First-principles data

formula; symmetry; case; method; remark; result
α-cristobalite SiO2(101) with 4.9 single silanols per nm²; -; "band of the O-C stretch of CH3 bonded to O (mixed with the Hf-O stretch of O bonded to C and Hf; the highest in wavenumber of 3 such; one mode per cell) at the reacting site before the step O-Hf(OMe)3* + H2O → O-Hf(OH)(OMe)2* + MeOH (earlier: Hf(OMe)4 monomer binds at O-H and loses OMe as MeOH), 1.6 nm² cell"; rev-vdW-DF2; such values missed their lab check in r2SCAN+rVV10; harmonic wavenumber 1174 cm-1
ordered Hf0.5Zr0.5O2; Pc, No. 7; complex formed by a W-for-Hf substitution and a Si-for-Hf substitution, polar orthorhombic phase, Hf and Zr in alternate (001) planes, charge +2, C1 symmetry, local vibrational mode: the 2nd highest of 3 found about its light atoms, mainly a stretch of O-Si; PBEsol at r2SCAN's lattice; its lab check passed, but had no case like this; harmonic wavenumber (96-site cell, one k-point) 866 cm-1
hexagonal-phase La2O3(0001), bare; -; "gain peak (mostly the antisymmetric C-H stretch of CH3 bonded to Si; the lower in wavenumber of 2 such) in the infrared difference spectrum (after less before, reacting groups only, field normal to the surface, 20 cm-1 line width) of the step SiMe3(NMe2) → SiMe3* + NMe2*, A_cell = 1.2 nm²"; r2SCAN+rVV10; "such values missed their lab check in r2SCAN+rVV10; the product may have lower forms"; harmonic wavenumber 3056 cm-1
TeZn; -; complex formed by a P-for-Te substitution and an Al-for-Zn substitution, charge 0, C3v symmetry, further mode above the host's phonon bands: the only one calculated, largest on a Zn with 4 Te as neighbours; r2SCAN meta-GGA; "the defect has a further local mode, which wasn't calculated; further local modes may be missing"; harmonic wavenumber 231 cm-1
(2×2)-O/Ru(0001), 0.25 ML in hcp hollow sites; -; "gain peak (mostly the C-C stretch of CH bonded to two C and Pt; the 2nd highest in wavenumber of 3 such) in the infrared difference spectrum (after less before, reacting groups only, field normal to the surface, 20 cm-1 line width) of the step Pt(MeCp)Me3 → Pt(MeCp)Me2* + Me*, A_cell = 1.0 nm²"; r2SCAN+rVV10; "such values missed their lab check in r2SCAN+rVV10; the product may have lower forms"; harmonic wavenumber 1360 cm-1
wurtzite GaN; P63mc; B on Ga's site next to interstitial F, charge 0, C1 but nearly Cs symmetry, local vibrational mode: the 2nd highest of 7; HSE06 at r2SCAN's lattice; -; harmonic wavenumber 823 cm-1
Ge(100)-(2×1) with 0.5 ML OH and 0.5 ML H (one of each on every dimer, OH all on one side of the row); -; band of the O-H stretch of weakly hydrogen-bonded OH bonded to Ge and Hf (one mode per cell) at the reacting site after the step O-H* + HfCl4 → O-HfCl3* + HCl, A_cell = 1.3 nm²; r2SCAN+rVV10; the product may have lower forms; "harmonic wavenumber 3634 cm-1; harmonic wavenumber with D in place of H 2644 cm-1"
clean β-Si3N4(0001) surface; -; "band of the rock of CH3 bonded to Si (the 3rd highest in wavenumber of 3 such; one mode per cell) at the reacting site after the step SiMe3(NMe2) → SiMe3* + NMe2*, A_cell = 1.5 nm²"; DFT (PBEsol); "such values missed their lab check in r2SCAN+rVV10; the product may have lower forms"; harmonic wavenumber 719 cm-1
baddeleyite (O2Zr); -; complex formed by a Hf-for-Zr substitution and a C-for-O substitution, charge +4, at a 3-fold site of O, C1 symmetry, local vibrational mode: the highest of 3; PBEsol at r2SCAN's lattice; "its lab check passed, but had no case like this; the structure may be metastable in r2SCAN"; harmonic wavenumber 1281 cm-1
AlN(10-10) with 1 ML NH2 atop surface Al and 1 ML H atop surface N (one per site); -; band of the symmetric N-H stretch of NH2 bonded to Al and Hf (one mode per cell) at the reacting site before the step N-H* + N-Hf(NH2)3* → (N)2Hf(NH2)2* + NH3 (earlier: HfCl4 binds at N-H and loses Cl as HCl, then NH3 replaces the grafted group's Cl with NH2, releasing HCl (three times)), A_cell = 0.9 nm²; r2SCAN+rVV10; -; "harmonic wavenumber 3423 cm-1; anharmonic wavenumber (Morse estimate) 3264 cm-1; harmonic wavenumber with D in place of H 2477 cm-1"
Si(100)-(2×1) with 0.5 ML NH2 and 0.5 ML H (one of each on every dimer, NH2 all on one side of the row); -; "band of the bend of NH bonded to two Si (the lower in wavenumber of 2 such; one mode per cell) at the reacting site after the step N-H* + SiMe3(NMe2) → N-SiMe3* + HNMe2, A_cell = 1.2 nm²"; rev-vdW-DF2; the product may have lower forms; harmonic wavenumber 547 cm-1
hydroxylated monoclinic HfO2(-111), with 2.3 terminal OH and 2.3 bridging OH per nm²; -; "band of the Hf-O stretch of OH bonded to Hf and In (mixed with the symmetric In-C stretch of CH3 bonded to In; In-O stretch of OH bonded to Hf and In; one mode per cell) at the reacting site after the step O-H* + InMe3 → O-InMe2* + CH4, 1.3 nm² cell"; r2SCAN+rVV10; "such values missed their lab check in r2SCAN+rVV10; noisy force constants; the product may have lower forms; less sure, as it couples to atoms that were held"; harmonic wavenumber 486 cm-1
wurtzite ZnO; P63mc; Ag on Zn's site next to N on O's site, charge +2, C1 but nearly Cs symmetry, local vibrational mode: the only one, mainly a stretch of O-N; PBEsol at r2SCAN's lattice; its lab check passed, but had no case like this; harmonic wavenumber 1316 cm-1
OH-terminated amorphous InGaZnO4 (6.9 OH nm⁻²); -; band of the Si-O stretch of O bonded to Ga and Si (one mode per cell) at the reacting site after the step O-H* + Si2Cl6 → O-Si(SiCl3)Cl2* + HCl (SiCl3 = trichlorosilyl), A_cell = 1.2 nm²; DFT (PBEsol); "such values missed their lab check in r2SCAN+rVV10; one small patch, and a learned potential made the glass; the product may have lower forms"; harmonic wavenumber 1043 cm-1
β-Ga2O3; C2/m; C on O's site next to Li on Ga's site, charge +2, at a 6-fold site of Ga, 3-fold site of O and a 4-fold site of O, C1 symmetry, local vibrational mode: the 3rd highest of 3; RPBE at r2SCAN's lattice; "its lab check passed, but had no case like this; the structure may be metastable in r2SCAN; may lie within the host's longitudinal optical band"; harmonic wavenumber 796 cm-1
beta-CSi; -; interstitial C, 3C polytype, charge +2, D2d symmetry, local vibrational mode: the 2nd highest of 2, an asymmetric Si-C-Si stretch, degenerate, in a phonon gap; HSE06 at r2SCAN's lattice; its lab check passed, but had no case like this; harmonic wavenumber 700 cm-1
cubic O3Y2; Ia-3, No. 206; complex formed by interstitial O and a Zr-for-Y substitution, charge -2, C1 symmetry, local vibrational mode: the highest of 2, mainly a stretch of Zr-O; PBEsol at r2SCAN's lattice; its lab check passed, but had no case like this; harmonic wavenumber 651 cm-1
AsGa; -; complex formed by a N-for-As substitution and antisite Ga on the As sublattice, charge -2, Cs symmetry, local vibrational mode: the 3rd highest of 3; PBEsol at r2SCAN's lattice; -; harmonic wavenumber (64-site cell, one k-point) 405 cm-1
2H-WSe2; P63/mmc; P on Se's site next to Ta on W's site, 2H polytype, at the measured lattice, charge 0, Cs symmetry, local vibrational mode: the highest of 3; DFT (PBEsol); -; harmonic wavenumber 365 cm-1
rhombohedral AlLaO3; -; complex formed by a N-for-O substitution and a Mg-for-Al substitution, charge +4, C1 symmetry, local vibrational mode: the 4th highest of 4 found about its light atoms, mostly of atoms other than the defect's N and Mg; r2SCAN meta-GGA; "its lab check passed, but had no case like this; may lie within the host's longitudinal optical band"; "harmonic wavenumber 797 cm-1; harmonic wavenumber (²⁶Mg in place of ²⁴Mg at the defect's Mg) 795 cm-1"
bare (110)-oriented Mo; -; "band of the in-plane vibration of H bonded to three Mo (mixed with the up-and-down vibration of H bonded to three Mo; the lower in wavenumber of 2 such; one mode per cell) at the reacting site after the step AlHMe2 → AlMe2* + H*, A_cell = 1.1 nm²"; DFT (PBEsol); "such values missed their lab check in r2SCAN+rVV10; the product may have lower forms"; harmonic wavenumber 691 cm-1
bare (111)-oriented Rh; -; "band of the rock of CH3 bonded to two Rh (the higher in wavenumber of 2 such; one mode per cell) at the reacting site after the step AlMe3 → AlMe2* + Me*, A_cell = 1.0 nm²"; DFT (PBEsol); "such values missed their lab check in r2SCAN+rVV10; the product may have lower forms"; harmonic wavenumber 790 cm-1
clean (001) surface of Si0.5Ge0.5, 2×1-reconstructed; -; band of the rock of BH2 bonded to Si (one mode per cell) at the reacting site after the step BH3(g) → BH2* + H* (at the two atoms of one dimer (bare Si and bare Si)), A_cell = 2.5 nm²; rev-vdW-DF2; the product may have lower forms; harmonic wavenumber 575 cm-1
GaP; -; complex formed by a H interstitial and a N-for-P substitution, charge 0, C3v symmetry, local vibrational mode: the 2nd highest of 4, a bend or wag of H across its bond to N, 2-fold degenerate; HSE06 at r2SCAN's lattice; -; harmonic wavenumber (64-site cell, one k-point) 979 cm-1